Simulation summary

Sn2Ta2O7 (space group Fd-3m) (on the r2SCAN structure) was studied in G0W0 from PBE, where its calculated VBM–CBM gap equals 2.56 eV.